Calculated properties

Compound & System & Theory & Remark & Activation energy from the adsorbed reactant [eV] \\
\hline
*RuF3 → *RuF2 + *F over Ru(0001) & - & rev-vdW-DF2 & this method missed its lab check & 0.43 \\
reaction MoH(cyclo[CCHCHCHCH])(CO)3* → MoH(CO)3* + cyclo[CCHCHCHCH]* on Mo(110) & - & optB88-vdW//rev-vdW-DF2 & the same calculation in rev-vdW-DF2 missed its lab check; the barrier may be far too high, as the path may not begin at the reactant's lowest pose & 0.70 \\
the reaction Rh(acac)* → Rh(CH3C(O)CHC(CH2)O)* + H* on Rh(211) & acac: acetylacetonate & optB88-vdW//rev-vdW-DF2 & the same calculation in rev-vdW-DF2 missed its lab check & 0.51 \\
reaction CF3C(O)2CHC(CF3)O* → hfac* + O* on Ir(211) & hfac: hexafluoroacetylacetonate & rev-vdW-DF2 & this method missed its lab check & 0.92 \\